Simulation summary

When intermetallic HfZrMoRh (P4mm) (external pressure of 3 GPa) is calculated with PBEsol, the lowest optical phonon at the zone centre (negative if imaginary) is 97.97 cm⁻¹.
When aluminum antimonide (AlSb) (P42/mnm) is calculated with HISS, the lowest optical phonon at the zone centre (negative if imaginary) is 21.09 cm⁻¹.
We ran rVV10 on Bi2S3 (C2/m) (remark: doubtful: it relaxed to a cell whose proportions differ from the given one's by over 8%) and found that its lowest optical phonon at the zone centre (negative if imaginary) is 40.30 cm⁻¹.
We ran HSE06 on RbMgSbI6 (P312) and found that its lowest optical phonon at the zone centre (negative if imaginary) is 24.24 cm⁻¹.